[PBEsol on r²SCAN geometries] VN (space group P-6m2), dissolved Y, rich limits set by the pure elements or spontaneous vacancies, ignoring other compounds (remark: the same calculation in r2SCAN missed its lab check; a structure wasn't relaxed in its final electronic state; this route is in doubt): equilibrium activation energy for diffusion by the V vacancy mechanism, relative to its most stable site (V-rich limit) = 6.52 eV, activation energy for V-vacancy-mediated diffusion at equilibrium under N-rich conditions, referenced to the most stable site = 3.77 eV